Calculated properties

[LAK on r2SCAN geometries] BAs (F-43m) at 3.12% C occupancy of the As site (1.1×10²¹ C atoms per cm³), periodic neutral impurities, r2SCAN lattice of the undoped host, spin-orbit coupling neglected (remark: the same calculation in HSE06 missed its lab check): calculated Δ(EC − EV) on doping for the host-like band edges = -0.011 eV
[r2SCAN with HSE06 band edges] ordered AlSb0.125As0.875 [F-43m], interstitial F atom (F_i), chemically ordered alloy (remark: a lower state may be missing): zero-phonon line for electron capture in charge state 0 = 1.48 eV, structural relaxation energy after a defect of charge 0 captures an electron = 0.11 eV, average phonon energy for electron capture in charge state 0 = 38 meV, lower-bound Huang-Rhys factor for capture of an electron by the defect with charge 0 = 3.0, classical barrier height Eb for radiationless electron capture at defect charge 0 = 4.18 eV, spectral width of the emission at T = 300 K (e⁻ capture, initial q = 0) = 0.19 eV
[HSE06 on r2SCAN+rVV10 geometries] rocksalt-structured AlN with 16.7% of its cation sites taken by Be and 16.7% by Si, zero stress, one Al32Be8Si8N48 special quasirandom structure (SQS) (remark: not checked against measurements): valence-band maximum relative to that of the wurtzite phase, aligned at the anions = 0.24 eV, conduction band edge position relative to the wurtzite conduction band edge, aligned at the anions = 0.34 eV
[PBEsol on r2SCAN geometries] monoclinic HfO2(001) film with TaN(001) top and bottom electrodes, interstitial H (1.8 Å into the monoclinic HfO2(001) from the electrode's outer plane; nearest its centre are H at 0.0 Å, Ta at 1.9 Å and Hf at 2.0 Å) in a stack (remark: atoms' shifts narrowly missed their lab check; one small model of the interface; the stack has a lower, rebuilt form): defect-induced N 1s core-level binding-energy shift without final-state effects, for an individual atom 2.8 Å from the defect centre = 0.09 eV, defect-induced O 1s core-level binding-energy shift without final-state effects, for an individual atom 2.8 Å from the defect centre = -0.01 eV, defect-induced O 1s core-level binding-energy shift without final-state effects, for an individual atom 2.9 Å from the defect centre = 0.10 eV, defect-induced N 1s core-level binding-energy shift without final-state effects, for an individual atom 3.0 Å from the defect centre = -0.16 eV, defect-induced O 1s core-level binding-energy shift without final-state effects, for an individual atom 3.1 Å from the defect centre = 0.02 eV, defect-induced O 1s core-level binding-energy shift without final-state effects, for an individual atom 3.2 Å from the defect centre = 0.12 eV
[RPBE on r2SCAN+rVV10 geometries] a shorted capacitor of polar (Pca21) Hf0.5Zr0.5O2 (001) between Ti-ended TiN(111) electrodes, 8 cation planes thick, ordered alloy, rock-salt TiN strained to fit the film, single domain, polarization counted from cubic fluorite, with Ge in place of all the outermost cations at its top interface, at the bottom electrode (remark: the same calculation in r2SCAN+rVV10 missed its lab check; an interface reacted; includes any change in the interface's bonding): ferroelectric modulation of the electron barrier height (polarisation away from minus towards the electrode) = 0.50 eV
[a mean-field microkinetic model on RPBE//rev-vdW-DF2 (worse than guessing on published processes)] thermal ALD of Ni on Ni(111) from Ni(tmeda)Cl2, then HI, then H2, doses: 10 Pa for 2 s then 100 Pa for 10 s then 100 Pa for 10 s, with 5 s purges, tmeda: tetramethylethylenediamine (remark: this model missed its lab check; the model has no sink for the precursor's carbon, so any that stays limits growth; the precursor may be bound too weakly, as this method favours another spin; etching, with solid C favoured; that may be false, as this functional puts deposition too far uphill): net Ni GPC at 200 °C = -2.1 atoms/nm², net Ni GPC at 300 °C = -350 atoms/nm²
[LDA] antipolar orthorhombic (Pbca) ZrO2 with Al on 6.25% of the cation sites and V on 6.25% of the cation sites, stress-free, one quasi-random Zr28Al2V2O64 cell (remark: not checked against measurements): total energy difference with respect to the monoclinic polymorph = 39.9 meV per formula unit
[HSE06] V_N defect in the interface region of Al2SiO5 on GaN(0001), 1.5 Å into the GaN from interface 1 (Ga-face (0001) GaN against Al2SiO5), site bonded to 4 Ga (remark: one site in one model): net spin moment, q = -1 = 0.00 Bohr magnetons, d(Ga–Ga), shortest across the vacancy in the -1 charge state = 2.59 angstrom
[HSE06 ΔSCF on r2SCAN+rVV10 geometries] hydroxylated (001) face of anatase-phase TiO2 bearing 4.7 terminal OH groups per square nanometer, N atom (bonded to H, C and N; donating an H bond to O) of intact adsorbed 1,2,4-triazole, adsorbed at a surface density of 0.78 × 10¹⁴ per cm² (remark: not checked against measurements; the real surface's full reconstruction is left out): core-level N 1s binding-energy shift (relative to N bonded to H, C and N in gaseous triazole) = -0.70 eV
[PBEsol on r2SCAN geometries] TaN [P-62m], vacancy-mediated Sn diffusion, Ta-site substitutional–vacancy pair, vacancy also on the Ta site (remark: not checked against measurements; may not be converged with the cell's size): vacancy–solute binding energy, positive for attraction = -0.14 eV
[PBEsol ΔSCF on r2SCAN+rVV10 geometries] bare (0001) face of beta-Si3N4, C atom (in C5MoO5; bonded to O and Mo; one of 3 alike) of reacted Mo(CO)6 (split into C5MoO5 (on N and Si) and CO (on N and Si)), adsorbed at a surface density of 0.67 × 10¹⁴ per cm² (remark: not checked against measurements; the surface is metastable, as it has a lower form; other products may be lower): core-level C 1s binding-energy shift relative to C bonded to O and Mo in gaseous hexacarbonylmolybdenum = -1.38 eV
[transition-state theory with Eckart tunneling on PW6B95-D3(BJ)//ωB97X-D3(BJ)] gas-phase abstraction reaction of O atoms with Zn(CH3)2 to give Zn(CH2)(CH3) and OH (remark: in ωB97M-V at 300 °C it's limited by collisions, so only an upper bound; overstated, as the saddle lies below the reactants; the pair may be trapped as a complex): log10 k at 100 °C (high-pressure limit, k in cm³ molecule⁻¹ s⁻¹) = -9.2, log10 k at 200 °C (high-pressure limit, k in cm³ molecule⁻¹ s⁻¹) = -9.2, log10 k at 300 °C (high-pressure limit, k in cm³ molecule⁻¹ s⁻¹) = -9.1, log10 k at 400 °C (high-pressure limit, k in cm³ molecule⁻¹ s⁻¹) = -9.1
[PBEsol on HSE06 geometries] hexagonal GaN, P on the N site next to Mg on the Ga site (PN–MgGa), charge 0, spin 1/2, about C3v symmetry, nucleus: P with 3 Ga at 2.23 Å and 1 Mg at 2.49 Å, part of the defect and with the most spin: site spin magnetisation (Voronoi-cell integration) = 0.428 electrons
[r2SCAN] ZnO (P63mc) at a doping level of 2.6×10²¹ cm⁻³ (6.25% substitution of Zn by Ti), neutral dopant superlattice, lattice fixed at the undoped r2SCAN value, Cs site, without SOC (remark: the same calculation in HSE06 missed its lab check; another form is close in energy, and other methods may prefer it): calculated carrier-induced bandgap shift at matched electron density (undoped host, uniform neutralising background) = -0.057 eV, absorption-edge upshift ΔE (undoped host + jellium, same electron concentration n) = 1.958 eV, optical effective mass of the undoped host with the same number of electrons added in a jellium background = 0.583 m0, bare plasma energy of the jellium-doped host at the same electron density = 2.50 eV
[optB88-vdW//rev-vdW-DF2] the reaction AlI* → Al* + I* on Al/Ir-terminated IrAl(110) precovered with 7.8 Cl per nm², 1.02 nm² cell (remark: this method puts whole depositions too far uphill; the layer rearranges into a higher form than its reference, and a lower one may exist; the surface itself rearranges; an adsorbed state may be short-lived): reaction energy with each species adsorbed separately = 3.29 eV
[PBEsol] NiSi2, loosely packed step along the [11-2] direction on the (111) facet, unreconstructed fluorite (597) stepped surface, terrace width 13.3 Å, terraces terminated by a full Si-Ni-Si layer, step height one layer, second-lowest-energy edge structure in PBEsol with μ at the midpoint between pure-element limits, lowest-CN atom Si (5), Δn_Si = +1 per step period relative to bulk and terraces, averaged over Ni with 7 neighbours inside 2.80 Å: displacement u⊥ from the bulk lattice site (normal to the vicinal plane, positive outwards) = -0.03 angstrom, mean bond strain with respect to the bulk crystal = -0.6 %, mean energy of the filled d states (EF set to zero) = -3.26 eV
[r2SCAN on HSE06 geometries] beta-Ga2O3, Ga vacancy next to Ca on the Ga site (VGa–CaGa), charge -1, spin 1/2, on the Ga site with 4 O at a mean 1.84 Å and the Ga site with 6 O at a mean 2.00 Å, about C1 symmetry, nucleus: O with 1 O at 1.30 Å and 1 Ga at 1.97 Å, 1.3 Å from the atom with the most spin (remark: in a test radical the isotropic part was over 25% off the all-electron value): isotropic hyperfine parameter a for ¹⁷O = -64.7 MHz, A_dip(¹⁷O) (A∥ = A_iso + 2A_dip) = -80.8 MHz
[HSE06] α-quartz GeO2, interstitial H atom (H_i), spin magnetic moments of 0 and 1 μB in charge states +1 and 0, respectively (remark: one charge is never the lowest (negative U); from an extrapolated curve; such values missed their lab check): lattice relaxation energy in charge state 0, starting from the relaxed structure of charge state +1 = 2.17 eV, Huang–Rhys S of the final charge state 0 after a vertical transition at the geometry of charge state +1 = 89
[LAK on r2SCAN geometries] a-GaZnO (Ga:Zn = 2:1), O atom (neighbours Ga at 1.90 Å (which has 3 O), Zn at 1.99 Å (4 O), Ga at 2.14 Å (5 O), Zn at 2.15 Å (4 O); 5.56 Å from the defect) at an O vacancy holding one H (charge 0; as H on metal; the missing O was bonded to 2 Ga and 1 Zn; nearest metals Ga at 1.8 Å, Ga at 1.8 Å, Zn at 2.2 Å, Ga at 3.0 Å and Zn at 3.1 Å) (remark: not checked against measurements; a learned potential made the glass; this form is never the stable one in HSE06): oxygen-17 isotropic hyperfine coupling (HFC) = -49.5 MHz, smallest-magnitude principal value of the ¹⁷O hyperfine tensor = -39.4 MHz, intermediate-magnitude ¹⁷O A-tensor principal component = -39.5 MHz, principal ¹⁷O HFCC (largest in magnitude) = -69.5 MHz
[HSE06 on r2SCAN+rVV10 geometries] a free-standing (110) film of 6 cation layers cut from tetragonal (P42/nmc) Hf0.5Zr0.5O2, indexed on a 3.6 × 3.6 × 5.2 Å cell, Hf and Zr in alternate planes, with 4 H2O taken up on each face per 26 Å² cell (remark: not checked against measurements; the bare film is only metastable; some molecules are loosely bound and turn easily; sensitive to the arrangement of H): ionization potential change ΔI compared with the bare slab (bulk valence band top to vacuum level, both faces averaged) = -1.46 eV
[ωB97M-V/SMD//B3LYP-D4] the aqueous cleavage of the Si-Cl bond of Si(SiH3)3-Cl (a cluster model of silicon after a halogen's etch) by HF2⁻, no further explicit waters, etchant at 1 mol/L, associative path (remark: this method missed its lab check; the change with temperature is unreliable; rough, as its top isn't a saddle; with so few waters the barrier may be far off): largest free energy barrier at 80 °C measured from the reactants or any preceding minimum = 30.1 kJ mol⁻¹, log10 of the reaction rate per bond in 1/s from the Eyring equation at 80 °C with 1 M etchant = 8.4
[RPBE//rev-vdW-DF2] CH3CH2I on Ir(111) in the presence of preadsorbed acac (3.1 ligands/nm²), 1.61 nm² cell, acac: acetylacetonate (remark: the same calculation in rev-vdW-DF2 missed its lab check on clean surfaces; the layer has a lower arrangement that the search missed; the search may have missed a lower arrangement of the layer; the clean surface's cell may differ in width; it binds differently on the clean surface): adsorption energy relative to that on the clean surface (positive = destabilized) = 0.27 eV
[HISS] 4H-SiC [P63mc], C on Si's site next to a vacancy of Si, on the hexagonal site of Si and the quasi-cubic site of Si, net spin 3 μB at charge -1 and 2 μB at charge -2 (remark: the spin is unsure; this method missed its lab check): trap level Et − Ev (-1/-2) = 2.74 eV, trap depth Ec − Et (-1/-2) = 0.95 eV
[r2SCAN] alpha-quartz SiO2, interstitial Cu atom next to Ge on the Si site (Cu_i–Ge_Si), charge +1, atom: Ge with 4 O at 1.71 to 1.79 Å, part of the defect: ground-state q_Bader(Ge) = 2.57 e
[RPBE on r2SCAN geometries] NbN [P-6m2], Ir on the Nb site (IrNb), rich limits from the elemental reference phases or the onset of spontaneous vacancy formation, neglecting secondary compound phases (remark: not checked against measurements): dissolution energy of Ir from bulk Ir (Nb-rich) = 4.36 eV, dissolution energy of Ir from bulk Ir (N-rich) = 2.45 eV
[r2SCAN] Os [P63/mmc], free-standing 0.65 nm thick (0001) film, 3 atomic layers, with 7.7 H atoms/nm² adsorbed in an ordered layer on the top face: adsorbate height h_H measured from the film's topmost atom = 1.07 angstrom, shortest H(ads)–Os interatomic distance = 1.89 angstrom
[r2SCAN+rVV10] zinc blende ZnS with Ca on 4.17% of the cation sites, stress-free, one quasi-random Zn46Ca2S48 cell: average Bader charge per Zn atom = 0.96 e, average Bader charge per Ca atom = 1.50 e, average Bader charge per S atom = -0.99 e
[PBEsol ΔSCF on r2SCAN+rVV10 geometries] HfO2(001) (monoclinic, fluorinated, bridging F: 7.6 nm⁻²), C atom (in C5HF6O2; bonded to 3 F and C; C-F 1.32 to 1.39 Å, C-C 1.55 Å) of reacted hexafluoroacetylacetone (enol) (split into C5HF6O2 (on Hf) and H (on O)), adsorbed at a surface density of 0.95 × 10¹⁴ per cm² (remark: not checked against measurements; one of several forms of this termination; the surface is metastable, as it has a lower form; other products may be lower; less sure, as electrons probably drifted into a level that the hole pulls down): C 1s XPS chemical shift vs. gas-phase Hhfac (reference C bound to 3 F and C, heavy-neighbor distances 1.34, 1.34, 1.34 and 1.52 Å) = -0.74 eV
[r2SCAN+rVV10 on rev-vdW-DF2 geometries] unmodified silver (111), ordered monolayer of the thiol C11H24OS (R-SH → RS* + ½ H2, R = 11-hydroxyundecyl) (remark: this kind of calculation missed its lab check; without the metal adatoms that real thiolates bind): energetically most favorable coverage on a per-molecule basis (out of 3.97, 4.63 and 5.56) = 3.97 molecules/nm²
[B3LYP-D4/C-PCM] hydrolysis of the Si-Si bond in SiH2(SiH3)-SiH3 (a cluster model of silicon) in aqueous solution, extra explicit H2O: 6, medium: pure water, mechanism: direct with no adduct (remark: this method missed its lab check): Gibbs free energy rise ΔG (25 °C, between the two barrier-defining points of ωB97M-V) = 140.3 kJ mol⁻¹
[optB88-vdW//rev-vdW-DF2] reaction consuming 5 MoOCl4(g) and 32 SiHCl3(g) and releasing 29 SiCl4(g), 11 H2(g) and 5 H2O(g) per Mo5Si3(s) formed (remark: this method missed its lab check, putting depositions too far uphill): electronic energy change of the reaction, ΔE = -11.82 eV, ΔG at 200 °C with each gas at 1 bar = -13.34 eV, ΔG at 300 °C with each gas at 1 bar = -13.71 eV, ΔG at 400 °C with each gas at 1 bar = -14.07 eV
[RPBE on rescaled r2SCAN geometries] TiSi2 [Cmcm], one C atom captured by the Ti monovacancy, C neighbouring 3 Si and 2 Ti, vacancy creation included, C from CH4 precursor giving off H2, Ti removed to its elemental phase (remark: not checked against measurements): solution energy without ZPE correction = 5.81 eV, E_sol incl. r2SCAN ZPE = 5.29 eV